1. bare Pt(111), surface Pt atom (bonded to 9 Pt, and to Si of the adsorbate; 0.2 Å above the adsorbate-free surface's top heavy atom) beside the adsorbed product of the step SiMe3(NMe2) → SiMe3* + NMe2*, coverage 0.94 per nm²: RPBE ΔSCF on r2SCAN+rVV10 geometries (remark: its lab check passed, but had no case like this; the program warned about the relaxation's electronic state; the product may have lower forms) Pt 4f7/2 BE (vs. EF, one-point calibration to experiment) 71.38 eV, Pt 4f7/2 relative binding energy (substrate line set to zero) 0.31 eV